Crystal & Space group & Functional & Magnetic moment per atom [Bohr magnetons per atom] \\
\hline
Bi$_{2}$GaNaRb$_{2}$ & Ibam, No. 72 & r2SCAN+rVV10 & 0.0 \\
Ni$_{2}$Mg$_{5}$O$_{8}$ & Immm, No. 71 & r2SCAN+U & 0.0 \\